First-principles data

| crystal | symmetry | theory | formation energy from the elements [eV/atom] |
|---|---|---|---|
| Li$_{3}$YAs$_{2}$ | P-3m1, #164 | PET-OMAD-S (machine-learned potential) | -1.0 |
| Al$_{3}$BP$_{3}$As | Pmm2, #25 | DFT (PBEsol) | -0.3 |
| ScZrRuCo | P4mm, #99 | DFT (PBEsol) | -0.5 |
| CaMg$_{5}$P$_{4}$ | P-3m1, #164 | DFT (PBEsol) | -0.8 |